GaAsP2Se6 [R3], sheet, 1 layer by PBE+rVV10L (remark: doubtful: it includes the strain energy of another functional's geometry) -> energy of formation -0.04 eV per atom
B2CTe [R3m] by rVV10 -> lowest optical phonon at the zone centre (negative if imaginary) 147.3 cm⁻¹
Al$_{2}$Rh [P4/mmm], neutral vacant Al site (VAl), 24-site supercell by r2SCAN -> density of states within about 0.4 eV of the Fermi level 0.321 states/eV per atom
HfNi$_{2}$Si$_{2}$ [I4/mmm] by PW91 (remark: doubtful: it includes the strain energy of another functional's geometry) -> energy of formation -0.74 eV per atom
AlAs$_{3}$InSc [P3m1], neutral Al antisite on the As site (AlAs) (next to 3 In and 3 Sc), 24-site supercell, all Δμ = 0 relative to the elemental phases by PBEsol -> defect formation energy 2.01 eV
zirconium oxide (ZrO$_{2}$) [Pnma], (010) face, 8.0 Å slab by PBEsol -> electron affinity 2.66 eV [expt.: ZrO2 (phase not stated): electron affinity = 2.07 eV]
In$_{3}$PSb$_{2}$ [P3m1], Te incorporated on the Sb sublattice (TeSb) (site 1 of 2), substitution level 1/8 by PBEsol -> substitution energy -0.09 eV
stishovite (silicon dioxide), (110) face, 14.7 Å slab by PBE (remark: doubtful: it includes the strain energy of another functional's geometry) -> surface energy 1.07 J/m² [expt.: SiO2 (phase not stated): mean surface energy = 0.3 J/m²]
CsRbH2 [R-3m] by PBEsol -> lattice constant a 4.284 Å, lattice constant c 21.16 Å
PtSe$_{6}$SnTi [Cm], nanosheet, 2 ML by LDA -> ionization potential 5.56 eV
(100)-oriented B11 AgTi surface [P4/nmm], 8.6 Å slab by r2SCAN -> density of states within about 0.2 eV of the Fermi level 0.750 states/eV per atom
(311)-oriented alpha-germanium surface, d$_{slab}$ = 5.2 Å, hydrogen termination by PBEsol -> calculated smallest direct gap 1.962 eV
hexagonal GeSb4Te7 [P-3m1], neutral Ge-on-Te antisite (site 4 of 4), 36-atom cell by rev-vdW-DF2 -> mean outward shift of the defect site's first shell of neighbours -0.201 Å, largest shift of a host atom 0.201 Å
α-LiAlO2 [R-3m], (11-20) surface, 4.2 Å film by PBEsol -> electron affinity 2.83 eV
(010)-oriented MnP-type platinum silicide surface, 7.2 Å slab by PBEsol -> work function 4.94 eV [expt.: PtSi (Pnma): work function = 5.4 eV (approximate mid-value of reported values)]
CdIn$_{4}$O$_{8}$Zn [F$\bar{4}$3m] by mBJ -> mean electron mass 0.31 electron masses
3R-indium monoselenide, nanosheet, 2 ML by LDA (VWN) -> hole mass (harmonic mean over directions) 1.778 m_e
(010)-oriented AgCo$_{2}$NaO$_{4}$ surface [C2/m], 4.3 Å slab by r2SCAN -> work function 4.09 eV
Mn3Ge [Pm-3m], (111) surface, 8.3 Å film by PBE -> work function 4.28 eV
Al$_{2}$SSe [P3m1] by HSE06@PBE -> calculated band gap 2.05 eV
Al$_{6}$Fe [Cmcm], neutral interstitial O (O$_\text{i}$), supercell size: 28 atoms, chemical potential limit: Al-rich by PBEsol -> defect formation energy -2.14 eV
hafnium titanate (HfTiO$_{4}$) [Pmc2$_{1}$], neutral vacant O site (VO) (next to 2 Ti), 24-site supercell by PBEsol -> mean outward shift of the defect site's first shell of neighbours -0.025 Å, largest shift of a host atom 0.155 Å
arsenic(III) selenide (As$_{2}$Se$_{3}$) [C2/m], nanosheet, 1L by HSE06 -> calculated smallest direct gap 1.384 eV [expt.: bulk As2Se3 (phase not stated): smallest direct gap = 2.0 eV (single crystal, 300 K, optical absorption)]
Ga2Al2SiO8 [Cm], N substituting for O (next to 2 Al and 1 Si), 6.25% N by r2SCAN -> net spin moment of the cell 1 μB, largest spin moment on one atom 0.575 μB